Simulation summary

Formula	Symmetry	Theory	Mean Bader basin volume (Gd) [Å³]	Mean Bader basin volume (Ta) [Å³]	Mean Bader basin volume (O) [Å³]
GdTa3O9	P-1	DFT-r2SCAN	13.8	9.1	14.5